Calculated properties

| Crystal | Symmetry | System | Theory | Remark | Result |
|---|---|---|---|---|---|
| added Co atom in a-SiCN:H (H content 39 at.%) | - | charge +3, Fermi level at mid-gap, mean over cells' lowest sites | PBEsol on r²SCAN geometries | not checked against measurements; the glass is a bond-switching model; charge or spin leaves the guest in some cells; the glass settled further in some cells; this method may prefer other sites | solution energy (against bulk Co) 7.44 eV; solution energy (against a free Co atom) 1.62 eV |
| NiSi | Pnma | substitutional Pt on the Si site | r²SCAN | not checked against measurements; may not be converged with the cell's size | solution energy (against bulk Pt and bulk Si) 1.22 eV |